DFT results

HfH2S2 in C2/m by DFT-r2SCAN (remark: doubtful) -> orientationally averaged effective hole mass (harmonic average) 0.402 m_e
orthorhombic MnFePt2Ni4 in Pmm2, orthorhombic, -1.6% isotropic strain within the (001) plane by DFT-PBEsol -> total magnetic moment per atom 1.19 Bohr magnetons per atom
rhombohedral hexabromodisilane in R-3, rhombohedral by HSE06+BSE -> ground-state direct-exciton binding energy 1.740 eV, energy of the lowest optically active exciton 3.694 eV, refractive index at 589 nm including excitonic effects 1.888
tetragonal CoAu7 in I4/mmm, tetragonal by PBEsol+DMFT -> max. long-lived d moment (PM state) 1.909 μ_B, largest instantaneous d-shell magnetic moment 1.980 μ_B
monoclinic CrCo2Te4 in C2/m, monoclinic by DFT-PBEsol -> total magnetic moment per atom 0.48 Bohr magnetons per atom
Hf2TlC MAX phase, under uniaxial strain of +1.5% in the [0001] direction by DFT-r2SCAN -> lattice parameter a 3.321 Å, lattice parameter c 14.95 Å, calculated density 13.34 g/cc, mean NN distance 2.493 Å, distance from hafnium to the closest atom in its first coordination shell 2.267 Å, longest Hf–neighbour distance in the first coordination sphere 2.267 Å [lab value: unstrained Hf2TlC (Cr2AlC type (H-phase), P63/mmc): a = 3.32, c = 14.63 Å; unstrained Hf2TlC (M2AX (211 MAX phase), P63/mmc): density 13.65 g/cm³ (theoretical density from lattice parameters)]
tetragonal CuAuLi8 in I4_1/a, tetragonal by DFT-r2SCAN -> volume 16.0 Å³ per atom
hexagonal Lu3O8 in P-62m, hexagonal, in the U3O8 lattice by PBEsol+SOC -> density of states within about 0.4 eV of the Fermi energy 1.653 states/eV per atom